Computed values

- Rb₂CaCl₂I₂(100) surface in I4/mmm, 10.6 Å thick film: HSE06 conduction band minimum below the vacuum level 1.5 eV